Calculated properties

Q: What does r²SCAN+rVV10 give for tetragonal Mg2Pd in I4/mmm, no. 139?
A: The magnetization M is 0.00 Bohr magnetons per atom.

Q: What does DFT (r2SCAN) give for orthorhombic SeO2 in Pmc21, no. 26?
A: The maximum thickness-mode coupling k_t² for longitudinal bulk acoustic waves is 25.9 %, the largest d33 over all crystal orientations is 43.3 pC/N, the largest e33 over all crystal orientations is 0.87 C/m², the maximum e31,f is 0.60 C/m², the piezoelectric voltage coefficient g33 along the direction of its maximum is 430.3 mV m/N and the maximum piezoelectric energy-harvesting FOM (e31,f)²/(ε_0ε_r) is 2.8 GPa.

Q: What does DFT (r2SCAN) give for triclinic Li2UMo2O10 in P-1, no. 2?
A: The ⁷Li NQR frequency is 0.023 MHz and the ⁷Li quadrupolar coupling constant is 0.043 MHz.

Q: What does DFT (r2SCAN) give for tetragonal RhIn3 in P42/mnm, no. 136?
A: The density is 8.37 g/cm^3, the ΔE vs. competing phases is -47 meV atom⁻¹, the E_coh is 3.55 eV per atom and the electronic DOS g(EF) is 0.19 per eV per atom.

Q: What does r²SCAN with independent particles and HSE06's gap, at long wavelengths give for tetragonal MgSn4O2(BO3)2 in P-4, no. 81?
A: The independent-particle birefringence Δn in the long-wavelength limit is 0.067 and the zero-frequency IPA refractive index n(0) is 2.02.

Q: What does DFT (r2SCAN) give for TiTaH4 in P4/mmm?
A: The maximum phonon frequency ω_max at the Gamma point (no NAC) is 1399 1/cm, the frequency of the lowest-lying optical mode is 177 1/cm and the frequency of H vibrating in phase with its periodic images is 1260 1/cm.

Task: estimate the Boltzmann equation in r²SCAN+D4 result for trigonal TaNbSe2Cl2 in P3m1, no. 156 (temperature: 300).
Answer: κl,avg (300 K, phonon BTE, r2SCAN) 32.77 W/m·K, lowest directional κL at room temperature (r2SCAN, phonon BTE) 0.66 W/m·K and wave-like tunneling fraction of the lattice thermal conductivity at room temperature from the Boltzmann transport equation with r2SCAN 0.0 %

Task: estimate the vdW-DF-cx result for monoclinic CsHBr2Cl2 in C2/m, no. 12.
Answer: volume 29.5 Å^3/atom

Task: estimate the Boltzmann equation in r²SCAN result for hexagonal KBeB3N4 in P-6m2, no. 187 (temperature: 300).
Answer: κl,avg (300 K, phonon BTE, r2SCAN) 18.46 W/m·K, lattice thermal conductivity along the least conductive direction at room temperature (r2SCAN) 2.55 W/m·K, κph anisotropy (most conductive over least conductive direction) at room temperature in r2SCAN 10.4, average frequency-normalised phonon broadening at room temperature at the r2SCAN level 4.0 % and wave-like tunneling fraction of the lattice thermal conductivity at room temperature from the Boltzmann transport equation with r2SCAN 1 %

Q: What does DFT (r2SCAN) give for SrRhH3 in Pm-3m?
A: The ΔHf is -0.61 eV per atom.

Task: estimate the DFT (r2SCAN) result for monoclinic K2NbO3(OH) in P21, no. 4.
Answer: magnetization M 0.00 Bohr magnetons per atom

Task: estimate the r²SCAN+rVV10 result for orthorhombic Ta2Be2Si in Cmcm, no. 63.
Answer: ΔHf -0.43 eV per atom

Task: estimate the DFT (r2SCAN) result for layered LiRhO2.
Answer: mean κ_lat at room temperature with no phonon–isotope scattering (r2SCAN phonon BTE) 6.37 W/m·K and r2SCAN BTE 4ph share of heat-carrying phonon scattering at room temperature 33 %

Task: estimate the r²SCAN+rVV10 result for orthorhombic (SCl2)(Br2) in Pmmn, no. 59.
Answer: volume 29.4 Å^3/atom

Task: estimate the DFT (r2SCAN) result for hexagonal LiMg2Zr in P-6m2, no. 187.
Answer: magnetization M 0.00 Bohr magnetons per atom

Task: estimate the DFT (PBEsol) result for orthorhombic Sr2RuRh4B4 in Fmmm, no. 69.
Answer: ΔHf -0.50 eV per atom

Q: What does DFT (r2SCAN) give for trigonal ScZr2NbGa2 in P-3m1, no. 164?
A: The calculated energy band gap is 0.00 eV.

Task: estimate the DFT (r2SCAN) result for orthorhombic Zn2Ga2Te5 in Imm2, no. 44 (temperature: 300, grain: 50).
Answer: maximum directional lattice thermal conductivity at room temperature from the Boltzmann transport equation with r2SCAN 6.95 W/m·K, lowest directional κL at room temperature (r2SCAN, phonon BTE) 2.90 W/m·K, κL,max/κL,min at room temperature (r2SCAN, BTE) 2.39, mean κ_lat at room temperature with no phonon–isotope scattering (r2SCAN phonon BTE) 4.52 W/m·K, mean ratio of phonon line width to phonon frequency at room temperature (DFT-BTE, r2SCAN) 1.1 % and MFP below which phonons contribute 50% of κ_lat at room temperature (r²SCAN, BTE) 46.5 nm

Task: estimate the time-dependent r²SCAN result for tetragonal Ir2PtBe in P4mm, no. 99.
Answer: energy of the dominant peak in the electron energy-loss spectrum from time-dependent DFT 30.8 eV

Q: What does a learned potential, harmonic, on a structure that the potential relaxed and DFT didn't give for TaO2(ClO2) in P21?
A: The minimum optical mode frequency at Γ from a machine-learning force field (MLFF, imaginary modes negative) is 39 1/cm, the highest Γ-point phonon frequency without LO-TO splitting (machine-learning potential) is 977 1/cm, the lowest phonon frequency at cell-doubling wavevectors from a machine-learning potential (negative if imaginary) is 29 1/cm, the largest imaginary phonon frequency from a machine-learning potential (given as negative, 0 if none) is 0 1/cm, the MLIP maximum phonon frequency is 1022 1/cm and the average vibrational frequency calculated with a machine-learned force field is 369 1/cm.

Q: What does DFT (r2SCAN) give for rhombohedral ScTa3N6 in R-3, no. 148 (remark: without LO-TO splitting)?
A: The highest optical phonon frequency at Γ is 814 1/cm.

Task: estimate the DFT (r2SCAN) result for KLaCdO3 in R3m.
Answer: density 5.26 g/cm^3, ΔE vs. competing phases 32 meV atom⁻¹ and E_coh 4.69 eV per atom

Task: estimate the PBEsol, quasi-harmonic to first order result for cubic Ru3Sn7 in Im-3m, no. 229.
Answer: orientationally averaged linear TEC α at room temperature (GGA-PBEsol) 9.7 ppm/K, average linear thermal expansion coefficient from 300 to 1000 K calculated with PBEsol 10.0 ppm/K, average Grüneisen parameter at room temperature (PBEsol) 1.79 and isochoric thermal pressure coefficient at room temperature calculated with the PBEsol functional 3.52 MPa/K

Task: estimate the DFT (r2SCAN) result for cubic K3SbS4 in I-43m, no. 217.
Answer: magnetization M 0.00 Bohr magnetons per atom